Computed values

[r²SCAN] Au1 Hf1 Pt2 (space group Pmmn, #59): maximum ρλ over the transport axes = 20.1 ×10⁻¹⁶ Ω m²
[r²SCAN] Ga1 Sc5 (space group Cmmm, #65): maximum ρλ over the transport axes = 62.8 ×10⁻¹⁶ Ω m²
[r²SCAN] VPt6Sb (space group P4/mmm): maximum ρλ over the transport axes = 18.7 ×10⁻¹⁶ Ω m², charge-current spin polarization Pj = 34 %
[r²SCAN] Sc2IrSi2 (space group P4/mbm): maximum ρλ over the transport axes = 21.0 ×10⁻¹⁶ Ω m²
[r²SCAN] Ge2 In1 La1 (space group P4/mmm, #123): maximum ρλ over the transport axes = 11.6 ×10⁻¹⁶ Ω m²
[r²SCAN] Co3 P2 Y1 (space group C2/m, #12): maximum ρλ over the transport axes = 89.9 ×10⁻¹⁶ Ω m², charge-current spin polarization Pj = 12 %
[r²SCAN] Ca5ZnGa2 (space group I4/mcm): maximum ρλ over the transport axes = 33.8 ×10⁻¹⁶ Ω m², charge-current spin polarization Pj = -6 %
[r²SCAN] Ga1 La4 Ni1 (space group P2₁/m, #11): maximum ρλ over the transport axes = 52.8 ×10⁻¹⁶ Ω m²
[r²SCAN] Cu5 Mg1 (space group C2/m, #12): maximum ρλ over the transport axes = 9.28 ×10⁻¹⁶ Ω m²
[r²SCAN] Ti5TaRh6 (space group Immm): maximum ρλ over the transport axes = 26.7 ×10⁻¹⁶ Ω m²
[r²SCAN] Hf1 Rh1 Ru1 Zn1 (space group Pmmm, #47): maximum ρλ over the transport axes = 17.4 ×10⁻¹⁶ Ω m²
[r²SCAN] Ge2 Mn2 Pr1 (space group I4/mmm, #139): maximum ρλ over the transport axes = 42.0 ×10⁻¹⁶ Ω m²
[r²SCAN] As1 Ga1 Pd2 (space group P2₁/c, #14): maximum ρλ over the transport axes = 26.6 ×10⁻¹⁶ Ω m²
[r²SCAN] Ca2Rh2InSn3 (space group Cm): maximum ρλ over the transport axes = 21.6 ×10⁻¹⁶ Ω m²
[r²SCAN] Ag1 Ca2 N1 Ni1 (space group P4/mmm, #123): maximum ρλ over the transport axes = 31.9 ×10⁻¹⁶ Ω m²
[r²SCAN] Ag1 Au2 (space group I4₁/amd, #141): maximum ρλ over the transport axes = 10.8 ×10⁻¹⁶ Ω m²